## AgZnBi (C2/m), Sb substituting for Zn, 1 in 8
SCAN+rVV10 results
DOS within ~0.4 eV of EF: 0.296 states/eV per atom

## A15 Mo₃Sn, Ga on the Sn site, sublattice concentration 1/8
GGA-PBEsol results
DOS within ~0.4 eV of EF: 0.561 states/eV per atom

## AgMg₂Y (Imm2, No. 44)
OFR2 results
DOS within ~0.4 eV of EF: 0.564 states/eV per atom

## C15 NbCr2 (Fd-3m), Hf substituting for Nb, 1 in 8
r²SCAN results
DOS within ~0.4 eV of EF: 0.938 states/eV per atom